Calculated properties

crystal  symmetry  case  method  remark  result
TmNi2P2  I4/mmm  -  PBEsol+U  -  magnetization M 0.2 μB/atom
MgZn3Se3Te  R3m  (11-20) surface, 8.2 Å film  HISS+SOC  -  calculated minimum direct band gap 3.045 eV
Ca3Cu4Si2  C2/m  -  LDA  -  density of states within about 0.4 eV of the Fermi energy 0.452 states/eV per atom
MgSc2Au4In  R-3m  (11-20) surface plane, 11.7 Å film  PBEsol  -  calculated band gap 0.0 eV
La2PtNiZn4  Amm2  -  PET-OMat-S (machine-learned potential)  -  formation energy per atom -0.6 eV/atom
Rh3InPbS2  R-3m  neutral rhodium-on-sulfur antisite, 28-atom cell  HSE06  -  density of states within about 0.4 eV of the Fermi energy 0.211 states/eV per atom
CaPtGe  Imm2  (100) surface plane, 10.8 Å film  HSE06  doubtful: it includes the strain energy of another functional's geometry  surface energy γ 1.1 J m⁻²
Nb8Sn3AuC4  Imm2  -  HSE06  -  calculated band gap 0.0 eV
ordered Sc0.5Al0.25In0.25N  Pm  -  r2SCAN  doubtful  harmonic average of the effective mass of holes over crystal directions 2.096 m_0
CsAuTe2Se  C2/c  silver on the gold site, 1 in 6  r2SCAN  -  unit-cell parameter a 6.947 Å; length of lattice vector b 13.59 Å; c-axis length 8.325 Å; mean dopant-site bond length (CN = 2) 2.673 Å; change in cell volume per atom -0.090 %
Y4SbAsSe2  P2/m  neutral yttrium-site vacancy (next to 2 As, 1 Sb and 3 Se), 32-atom cell  PBEsol  -  density of states within about 0.4 eV of the Fermi energy 0.286 states/eV per atom
gray tin (Sn)  -  -  BEEF-vdW  -  density of states within about 0.4 eV of the Fermi energy 0.086 states/eV per atom